Calculated properties

| Formula | Case | Functional | Remark | Shortest O_ads–Ru_surf bond distance [angstrom] | Largest change in O-O bond length on adsorption [angstrom] |
|---|---|---|---|---|---|
| adsorbed O3 on bare Ru(10-10) | molecular adsorbate, areal density 1.09 nm⁻² | r2SCAN+rVV10 | at best metastable, as a reacted form is lower in r2SCAN+rVV10 | 1.89 | 0.149 |